Crystal  System  Theory  Remark  Result
amorphous phase of InGaZnO₄ (3 K/ps quench)  Zn atom (bonded to 3 O and 1 H; to 4 O without the defect; 1.76 Å from the defect) at an O vacancy holding one H (charge +1; as H on metal; the missing O was bonded to 2 In, 1 Ga and 1 Zn; nearest metals Ga at 1.6 Å, Zn at 2.0 Å, In at 2.2 Å, In at 2.6 Å and Zn at 3.3 Å)  r2SCAN  such values missed their lab check; a learned potential made the glass  ⁶⁷Zn quadrupole coupling C_Q (eQV_zz/h) -29.7 MHz; EFG asymmetry parameter η 0.27
amorphous oxide with a metal composition of In:Ga:Zn = 4:1:1  Zn atom (bonded to 5 O at 1.94 to 2.19 Å), defect-free, melt-quenched sample 2  r2SCAN  such values missed their lab check; a learned potential made the glass  ⁶⁷Zn quadrupole coupling C_Q (eQV_zz/h) 30.5 MHz; EFG asymmetry parameter η 0.51
amorphous In-Zn-O with In:Zn = 2:1  Zn atom (bonded to 4 O at 1.93 to 2.09 Å), defect-free, melt-quenched sample 1  HSE06 on r2SCAN geometries  such values missed their lab check; a learned potential made the glass  ⁶⁷Zn quadrupole coupling C_Q (eQV_zz/h) -22.4 MHz
amorphous Ga-Zn-O with Ga:Zn = 1:1  Zn atom (bonded to 4 O; 3.96 Å from the defect) at an O vacancy holding one H (charge +1; as H on metal; the missing O was bonded to 1 Ga and 3 Zn; nearest metals Zn at 1.7 Å, Zn at 1.8 Å, Zn at 2.6 Å, Ga at 3.2 Å and Ga at 3.2 Å)  r2SCAN  such values missed their lab check; a learned potential made the glass; includes a lasting rearrangement of the glass  ⁶⁷Zn quadrupole coupling C_Q (eQV_zz/h) 17.7 MHz; EFG asymmetry parameter η 0.83
amorphous oxide with a metal composition of In:Ga:Zn = 1:1:2  Zn atom (bonded to 4 O; 3.13 Å from the defect) at interstitial H (charge +1; as a hydroxyl; nearest metals Zn at 2.2 Å, Zn at 2.4 Å, Zn at 2.5 Å, Ga at 2.5 Å and In at 2.7 Å)  r2SCAN  such values missed their lab check; a learned potential made the glass  ⁶⁷Zn quadrupole coupling C_Q (eQV_zz/h) 19.6 MHz; EFG asymmetry parameter η 0.19
amorphous oxide with a metal composition of In:Ga:Zn = 2:2:1  Zn atom (bonded to 4 O; 2.60 Å from the defect) at interstitial H (charge +1; as a hydroxyl; nearest metals Zn at 2.3 Å, In at 2.5 Å, Zn at 2.6 Å, In at 2.6 Å and In at 2.8 Å)  r2SCAN  such values missed their lab check; a learned potential made the glass  ⁶⁷Zn quadrupole coupling C_Q (eQV_zz/h) 28.0 MHz; EFG asymmetry parameter η 0.62
amorphous In-Zn-O with In:Zn = 1:3  Zn atom (bonded to 4 O at 1.93 to 1.98 Å) (the lower in coupling of 2 such), defect-free, melt-quenched sample 2  HSE06 on r2SCAN geometries  such values missed their lab check; a learned potential made the glass  ⁶⁷Zn quadrupole coupling C_Q (eQV_zz/h) -13.3 MHz
amorphous In-Zn-O with In:Zn = 1:2  Zn atom (bonded to 4 O; 3.91 Å from the defect) at interstitial H (charge -1; as a hydroxyl; nearest metals Zn at 2.3 Å, Zn at 2.4 Å, Zn at 2.5 Å, In at 2.8 Å and Zn at 3.0 Å)  LAK on r2SCAN geometries  such values missed their lab check; a learned potential made the glass; metals trap two of the electrons, and in HSE06 such forms are almost never as stable as charge +1  ⁶⁷Zn quadrupole coupling C_Q (eQV_zz/h) 23.6 MHz
amorphous oxide with a metal composition of In:Ga:Zn = 5:1:6  Zn atom (bonded to 5 O; 3.98 Å from the defect) at an O vacancy (charge 0; the missing O was bonded to 1 In, 1 Ga and 2 Zn; nearest metals Ga at 1.5 Å, In at 2.0 Å, Zn at 2.1 Å, Zn at 2.8 Å and Zn at 2.9 Å)  HSE06 on r2SCAN geometries  such values missed their lab check; a learned potential made the glass  ⁶⁷Zn quadrupole coupling C_Q (eQV_zz/h) 16.9 MHz
amorphous oxide with a metal composition of In:Ga:Zn = 1:3:2  Zn atom (bonded to 4 O at 1.93 to 2.03 Å), defect-free, melt-quenched sample 5  HSE06 on r2SCAN geometries  such values missed their lab check; a learned potential made the glass  ⁶⁷Zn quadrupole coupling C_Q (eQV_zz/h) 18.5 MHz
amorphous In-Ga-Zn oxide (In:Ga:Zn = 2:1:2)  Zn atom (bonded to 4 O; 3.74 Å from the defect) at an O vacancy holding one H (charge +1; as H on metal; the missing O was bonded to 1 In, 1 Ga and 1 Zn; nearest metals Ga at 1.6 Å, Zn at 2.0 Å, In at 2.4 Å, Zn at 3.5 Å and Zn at 3.7 Å)  r2SCAN  such values missed their lab check; a learned potential made the glass  ⁶⁷Zn quadrupole coupling C_Q (eQV_zz/h) -21.5 MHz; EFG asymmetry parameter η 0.55
amorphous oxide with a metal composition of In:Ga:Zn = 1:1:4  Zn atom (bonded to 4 O at 1.97 to 2.06 Å), defect-free, melt-quenched sample 2  r2SCAN  such values missed their lab check; a learned potential made the glass  ⁶⁷Zn quadrupole coupling C_Q (eQV_zz/h) -18.0 MHz; EFG asymmetry parameter η 0.83
amorphous oxide with a metal composition of In:Ga:Zn = 4:2:3  Zn atom (bonded to 5 O at 2.00 to 2.19 Å), defect-free, melt-quenched sample 1  r2SCAN  such values missed their lab check; a learned potential made the glass  ⁶⁷Zn quadrupole coupling C_Q (eQV_zz/h) 17.9 MHz; EFG asymmetry parameter η 0.52
amorphous oxide with a metal composition of In:Ga:Zn = 10:1:1  Zn atom (bonded to 4 O; 3.24 Å from the defect) at interstitial H (charge -1; as a hydroxyl; nearest metals In at 2.6 Å, Ga at 2.7 Å, In at 2.7 Å, In at 3.1 Å and Zn at 3.2 Å)  HSE06 on r2SCAN geometries  such values missed their lab check; a learned potential made the glass; metals trap two of the electrons, and in HSE06 such forms are almost never as stable as charge +1; includes a lasting rearrangement of the glass  ⁶⁷Zn quadrupole coupling C_Q (eQV_zz/h) 19.1 MHz
amorphous In-Zn-O with In:Zn = 1:1  Zn atom (bonded to 4 O at 1.99 to 2.04 Å), defect-free, melt-quenched sample 2  r2SCAN with semicore states  such values missed their lab check; a learned potential made the glass  ⁶⁷Zn quadrupole coupling C_Q (eQV_zz/h) 16.2 MHz
amorphous In-Ga-Zn oxide (In:Ga:Zn = 1:2:1)  Zn atom (bonded to 4 O; 2.45 Å from the defect) at interstitial H (charge -1; as a hydroxyl; nearest metals Zn at 2.4 Å, Ga at 2.5 Å, Zn at 2.6 Å, Ga at 2.7 Å and Zn at 2.7 Å)  r2SCAN  such values missed their lab check; a learned potential made the glass; it may ionize in a larger cell; metals trap two of the electrons, and in HSE06 such forms are almost never as stable as charge +1  ⁶⁷Zn quadrupole coupling C_Q (eQV_zz/h) 16.9 MHz; EFG asymmetry parameter η 0.75
amorphous In-Zn-O with In:Zn = 1:5  Zn atom (with a share of the trapped electrons; neighbours O at 2.01, 2.02 and 2.11 Å; nearest metal Zn at 2.54 Å; 2.5 Å from the defect) at an O vacancy holding one H (charge -1; as H on metal; the missing O was bonded to 1 In and 3 Zn; nearest metals Zn at 1.8 Å, Zn at 2.2 Å, In at 2.3 Å, Zn at 2.5 Å and Zn at 3.1 Å)  LAK on r2SCAN geometries  such values missed their lab check; a learned potential made the glass; it may ionize in a larger cell; metals trap two of the electrons, and in HSE06 such forms are almost never as stable as charge +1  ⁶⁷Zn quadrupole coupling C_Q (eQV_zz/h) 15.0 MHz; EFG asymmetry parameter η 0.65
amorphous oxide with a metal composition of In:Ga:Zn = 2:1:1  Zn atom (bonded to 4 O; 3.19 Å from the defect) at an O vacancy holding one H (charge +1; as H on metal; the missing O was bonded to 2 Ga and 1 Zn; nearest metals Ga at 1.9 Å, Zn at 1.9 Å, Ga at 2.4 Å, Ga at 2.4 Å and Ga at 3.4 Å)  LAK on r2SCAN geometries  such values missed their lab check; a learned potential made the glass  ⁶⁷Zn quadrupole coupling C_Q (eQV_zz/h) -4.7 MHz
amorphous Ga-Zn-O with Ga:Zn = 1:2  Zn atom (bonded to 4 O; 3.02 Å from the defect) at an O vacancy holding two H (charge 0; as two H on metals; the missing O was bonded to 2 Ga and 1 Zn; nearest metals Ga at 1.8 Å, Zn at 2.0 Å, Zn at 2.5 Å, Zn at 2.6 Å and Zn at 3.5 Å)  HSE06 on r2SCAN geometries  such values missed their lab check; a learned potential made the glass; includes a lasting rearrangement of the glass  ⁶⁷Zn quadrupole coupling C_Q (eQV_zz/h) 13.3 MHz
amorphous Ga-Zn-O with Ga:Zn = 1:5  Zn atom (bonded to 4 O; 2.81 Å from the defect) at an O vacancy holding one H (charge +1; as H on metal; the missing O was bonded to 1 Ga and 2 Zn; nearest metals Ga at 1.9 Å, Zn at 2.0 Å, Zn at 2.6 Å, Zn at 2.8 Å and Zn at 2.9 Å)  r2SCAN  such values missed their lab check; a learned potential made the glass; includes a lasting rearrangement of the glass  ⁶⁷Zn quadrupole coupling C_Q (eQV_zz/h) 13.5 MHz; EFG asymmetry parameter η 0.72
amorphous Ga-Zn oxide (Ga:Zn = 5:1)  Zn atom (bonded to 4 O; 3.25 Å from the defect) at interstitial H (charge -1; as H on metal; nearest metals Ga at 1.6 Å, Ga at 2.1 Å, Ga at 3.0 Å, Ga at 3.1 Å and Zn at 3.3 Å)  LAK on r2SCAN geometries  such values missed their lab check; a learned potential made the glass; usually not the lowest form at this charge; includes a lasting rearrangement of the glass  ⁶⁷Zn quadrupole coupling C_Q (eQV_zz/h) -28.9 MHz
amorphous In-Ga-Zn oxide (In:Ga:Zn = 5:1:3)  Zn atom (bonded to 4 O; 3.39 Å from the defect) at interstitial H (charge -1; as a hydroxyl; nearest metals Zn at 2.4 Å, Zn at 2.4 Å, In at 2.7 Å, In at 2.7 Å and Ga at 2.7 Å)  LAK on r2SCAN geometries  such values missed their lab check; a learned potential made the glass; it may ionize in a larger cell; metals trap two of the electrons, and in HSE06 such forms are almost never as stable as charge +1  ⁶⁷Zn quadrupole coupling C_Q (eQV_zz/h) -18.0 MHz
amorphous oxide with a metal composition of In:Ga:Zn = 3:1:2  Zn atom (bonded to 5 O at 1.89 to 2.40 Å), defect-free, melt-quenched sample 2  r2SCAN with semicore states  such values missed their lab check; a learned potential made the glass  ⁶⁷Zn quadrupole coupling C_Q (eQV_zz/h) -28.1 MHz
amorphous oxide with a metal composition of In:Ga:Zn = 1:3:6  Zn atom (bonded to 5 O; 3.83 Å from the defect) at an O vacancy holding one H (charge +1; as H on metal; the missing O was bonded to 2 Ga and 2 Zn; nearest metals Ga at 1.9 Å, Zn at 2.1 Å, Zn at 2.5 Å, Ga at 3.0 Å and Zn at 3.1 Å)  HSE06 on r2SCAN geometries  such values missed their lab check; a learned potential made the glass  ⁶⁷Zn quadrupole coupling C_Q (eQV_zz/h) -25.8 MHz